Calculated properties

low-density non-crystalline InGaZnO₄ (mass density 5.24 g/cm³), O atom (bonded to 2 In and 2 Zn; 3.19 Å from the defect) at an O vacancy (charge 0; the missing O was bonded to 2 In and 2 Zn; nearest metals In at 1.5 Å, Zn at 2.3 Å, In at 2.3 Å, Zn at 3.3 Å and Ga at 3.4 Å) by r²SCAN (remark: such values missed their lab check; a learned potential made the glass) -> C_Q(¹⁷O) -2.02 MHz, asymmetry parameter of the nuclear quadrupole interaction 0.34
amorphous InGaZnO_x (In/Ga/Zn molar ratio 1/3/2), O atom (bonded to 1 In and 3 Zn; 3.10 Å from the defect) at an O vacancy holding one H (charge +1; as H on metal; the missing O was bonded to 2 Ga and 1 Zn; nearest metals Ga at 1.9 Å, Zn at 1.9 Å, Ga at 2.4 Å, Ga at 3.7 Å and Zn at 3.9 Å) by HSE06 on r2SCAN geometries (remark: such values missed their lab check; a learned potential made the glass) -> C_Q(¹⁷O) -2.81 MHz
amorphous In-Ga-Zn oxide (In:Ga:Zn = 1:3:6), O atom (bonded to 3 Zn at 1.87 to 1.92 Å), defect-free, quenched sample 1 by r²SCAN (remark: such values missed their lab check; a learned potential made the glass; the sign means little, as η is near 1) -> C_Q(¹⁷O) 2.75 MHz, asymmetry parameter of the nuclear quadrupole interaction 0.99
amorphous InGaZnO_x (In/Ga/Zn molar ratio 1/4/1), O atom (bonded to 1 In and 2 Ga at 1.86 to 2.23 Å), defect-free, melt-quenched sample 1 by LAK on r2SCAN geometries (remark: such values missed their lab check; a learned potential made the glass; the sign means little, as η is near 1) -> C_Q(¹⁷O) -2.02 MHz
amorphous InGaZnO_x (In/Ga/Zn molar ratio 10/1/1), O atom (neighbours In at 2.12 Å (which has 5 O), In at 2.18 Å (6 O), In at 2.26 Å (6 O); 2.78 Å from the defect) at interstitial H (charge -1; as H on metal; nearest metals In at 1.9 Å, In at 2.3 Å, In at 2.9 Å, Ga at 3.1 Å and Ga at 3.4 Å) by r²SCAN (remark: such values missed their lab check; a learned potential made the glass; usually not the lowest form at this charge) -> C_Q(¹⁷O) 3.44 MHz, asymmetry parameter of the nuclear quadrupole interaction 0.59
amorphous In-Ga mixed oxide with a molar In-to-Ga ratio of 1:2, O atom (bonded to 1 In and 2 Ga; 2.29 Å from the defect) at an O vacancy (charge 0; the missing O was bonded to 1 In and 3 Ga; nearest metals In at 1.8 Å, Ga at 1.9 Å, Ga at 2.3 Å, Ga at 2.3 Å and Ga at 3.2 Å) by HSE06 on r2SCAN geometries (remark: such values missed their lab check; a learned potential made the glass) -> C_Q(¹⁷O) -3.65 MHz
amorphous InGaZnO_x (In/Ga/Zn molar ratio 5/1/3), O atom (bonded to 2 In, 1 Ga and 1 Zn at 1.86 to 2.26 Å), defect-free, melt-quenched sample 1 by r2SCAN with semicore states (remark: such values missed their lab check; a learned potential made the glass) -> C_Q(¹⁷O) 2.75 MHz
amorphous In-Ga oxide (In:Ga = 2:1), O atom (bonded to 2 In and 1 Ga; 3.40 Å from the defect) at an O vacancy holding two H (charge +2; as one H on metal and a hydroxyl; the missing O was bonded to 3 In and 1 Ga; nearest metals In at 2.1 Å, Ga at 2.1 Å, In at 2.4 Å, In at 2.6 Å and In at 3.3 Å) by LAK on r2SCAN geometries (remark: such values missed their lab check; a learned potential made the glass) -> C_Q(¹⁷O) 3.78 MHz
amorphous InGaZnO_x (In/Ga/Zn molar ratio 2/1/3), O atom (bonded to 2 In and 1 Ga; 3.08 Å from the defect) at an O vacancy holding one H (charge -1; as H on metal; the missing O was bonded to 2 In, 1 Ga and 1 Zn; nearest metals In at 2.1 Å, Zn at 2.1 Å, Ga at 2.1 Å, In at 2.2 Å and Zn at 3.3 Å) by HSE06 on r2SCAN geometries (remark: such values missed their lab check; a learned potential made the glass; metals trap two of the electrons, and in HSE06 such forms are almost never as stable as charge +1; includes a lasting rearrangement of the glass) -> C_Q(¹⁷O) 5.71 MHz
amorphous Ga₂O₃, O atom (bonded to 3 Ga; 2.73 Å from the defect) at interstitial H (charge +1; as a hydroxyl; nearest metals Ga at 2.3 Å, Ga at 2.4 Å, Ga at 2.4 Å, Ga at 2.8 Å and Ga at 3.0 Å) by HSE06 on r2SCAN geometries (remark: such values missed their lab check; a learned potential made the glass) -> C_Q(¹⁷O) -3.63 MHz
amorphous In-Ga-Zn oxide (In:Ga:Zn = 5:1:6), O atom (bonded to 1 In, 1 Ga and 2 Zn; 3.41 Å from the defect) at an O vacancy holding one H (charge +1; as H on metal; the missing O was bonded to 2 In and 2 Zn; nearest metals Zn at 2.0 Å, In at 2.2 Å, Zn at 2.2 Å, In at 2.3 Å and Ga at 3.7 Å) by HSE06 on r2SCAN geometries (remark: such values missed their lab check; a learned potential made the glass) -> C_Q(¹⁷O) 0.92 MHz
amorphous In-Ga-Zn oxide (In:Ga:Zn = 1:1:4), O atom (of a hydroxyl; neighbours Zn at 1.99 Å (which has 4 O), Zn at 2.04 Å (5 O), Zn at 2.14 Å (5 O); H at 0.984 Å; 0.98 Å from the defect) at interstitial H (charge +1; as a hydroxyl; nearest metals Zn at 2.3 Å, Zn at 2.4 Å, Zn at 2.4 Å, Zn at 2.6 Å and Zn at 2.7 Å) by HSE06 on r2SCAN geometries (remark: such values missed their lab check; a learned potential made the glass; includes a lasting rearrangement of the glass) -> C_Q(¹⁷O) -5.49 MHz, asymmetry parameter of the nuclear quadrupole interaction 0.35
amorphous InGaZnO_x (In/Ga/Zn molar ratio 3/1/2), O atom (bonded to 2 In and 2 Zn; 3.19 Å from the defect) at an O vacancy holding one H (charge -1; as H on metal; the missing O was bonded to 3 In and 1 Zn; nearest metals In at 1.7 Å, In at 2.1 Å, In at 2.5 Å, In at 2.7 Å and Zn at 3.7 Å) by r²SCAN (remark: such values missed their lab check; a learned potential made the glass; it may ionize in a larger cell; metals trap two of the electrons, and in HSE06 such forms are almost never as stable as charge +1) -> C_Q(¹⁷O) -1.59 MHz, asymmetry parameter of the nuclear quadrupole interaction 0.08
amorphous In-Ga oxide (In:Ga = 3:1), O atom (bonded to 1 In and 2 Ga at 1.87 to 2.35 Å), defect-free, quenched sample 1 by HSE06 on r2SCAN geometries (remark: such values missed their lab check; a learned potential made the glass) -> C_Q(¹⁷O) 4.82 MHz
amorphous InGaZnO_x (In/Ga/Zn molar ratio 2/1/1), O atom (bonded to 2 In and 1 Zn; to 3 In and 1 Zn without the defect; 2.78 Å from the defect) at an O vacancy holding one H (charge -1; as H on metal; the missing O was bonded to 3 In and 1 Zn; nearest metals Ga at 1.6 Å, In at 1.7 Å, In at 2.4 Å, Zn at 3.0 Å and In at 3.6 Å) by LAK on r2SCAN geometries (remark: such values missed their lab check; a learned potential made the glass; metals trap two of the electrons, and in HSE06 such forms are almost never as stable as charge +1) -> C_Q(¹⁷O) 4.40 MHz
amorphous In-Ga-Zn oxide (In:Ga:Zn = 4:2:3), O atom (bonded to 2 In, 1 Ga and 1 Zn; 3.48 Å from the defect) at interstitial H (charge +1; as a hydroxyl; nearest metals Ga at 2.3 Å, Zn at 2.4 Å, Ga at 2.8 Å, In at 3.1 Å and Zn at 3.2 Å) by r²SCAN (remark: such values missed their lab check; a learned potential made the glass) -> C_Q(¹⁷O) 2.67 MHz, asymmetry parameter of the nuclear quadrupole interaction 0.68